Computed values

HSE06 on r²SCAN geometries gives a Zn atom (bonded to 4 O; 1.46 Å from the defect) at an O vacancy holding one H (charge -1; as H on metal; the missing O was bonded to 1 In, 2 Ga and 1 Zn; nearest metals Zn at 1.5 Å, Ga at 1.8 Å, Ga at 2.1 Å, Zn at 2.6 Å and In at 3.6 Å) in In-Ga-Zn oxide (amorphous, 2:3:1 metal atomic ratio) (remark: such values missed their lab check; a learned potential made the glass; metals trap two of the electrons, and in HSE06 such forms are almost never as stable as charge +1) a C_Q (e²qQ/h) of ⁶⁷Zn of 6.9 MHz.

DFT-r2SCAN predicts that a Zn atom (bonded to 4 O; 3.80 Å from the defect) at interstitial H (charge -1; as a hydroxyl; nearest metals In at 2.6 Å, In at 2.7 Å, Ga at 2.8 Å, In at 2.8 Å and In at 3.0 Å) in amorphous InGaZnO4 cooled from the melt at 270 K/ps (remark: not checked against measurements; a learned potential made the glass; metals trap two of the electrons, and in HSE06 such forms are almost never as stable as charge +1; includes a lasting rearrangement of the glass; without the cell's charged background, about 0.2 eV higher per unit of positive charge; with the core hole its sign may differ) has an initial-state ΔBE(Zn 1s) vs. the Zn mean in the defect-free film of -0.90 eV and a ΔE_B(Zn 1s, initial state) with respect to the same site in the defect-free cell of -0.28 eV.